Computed values

## amorphous SiO2 with 4.1 OH per nm² plus the O-MoOCl3* groups left by O-H* + MoOCl4 → O-MoOCl3* + HCl, reaction MoOCl3* + H2 → MoHOCl2* + HCl, supercell area 1.45 nm², p_gas = 10 Pa
transition-state theory on ωB97M-V//r2SCAN+rVV10 results
remark: not checked against measurements; one patch of a glass that a learned potential made; the slab has a lower form
Arrhenius activation energy of the surface reaction starting from the adsorbed state at 250 °C: 1.22 eV
common logarithm of the forward reaction rate coefficient (per second, from the adsorbed state) at 250 °C: -2.8
log kb (base 10, backward reaction, s⁻¹) at 250 °C: 4.0
Ea,des of the gaseous product at 250 °C (Arrhenius): 0.30 eV
log10 of the first-order rate constant for desorption of the gaseous product in s⁻¹ at 250 °C: 11.8
log10 of the reaction probability per impingement at T = 250 °C: -14.7